Computed values

With r2SCAN+rVV10, we obtain for non-crystalline Si–P–K–O (21.9 at.% Si, 9.1 at.% P, 1.6 at.% K and 67.4 at.% O) (remark: a learned potential made the glass; the cells have voids; this method failed its lab check; its conductivities tend to be low) a diffuson thermal conductivity (Allen-Feldman) at 300 K of 0.763 W m-1 K-1 and an α(300 K) of 0.446 mm²/s.

With r2SCAN+rVV10, we obtain for amorphous La59Hf41 oxide (remark: a learned potential made the glass; this method failed its lab check; its conductivities tend to be low) a diffuson thermal conductivity (Allen-Feldman) at 300 K of 0.748 W m-1 K-1 and an α(300 K) of 0.335 mm²/s.

With r2SCAN+rVV10, we obtain for non-crystalline Si–Al–O–N (27.2 at.% Si, 10 at.% Al, 49.6 at.% O and 13.2 at.% N) (remark: a learned potential made the glass; this method failed its lab check; its conductivities tend to be low) a diffuson thermal conductivity (Allen-Feldman) at 300 K of 1.05 W m-1 K-1 and an α(300 K) of 0.542 mm²/s.

Calculations on non-crystalline Hf–Si–O (17.7 at.% Hf, 15.7 at.% Si and 66.7 at.% O) with r2SCAN+rVV10 (remark: a learned potential made the glass; this method failed its lab check; its conductivities tend to be low) yield a diffuson thermal conductivity (Allen-Feldman) at 300 K of 0.638 W m-1 K-1 and an α(300 K) of 0.298 mm²/s.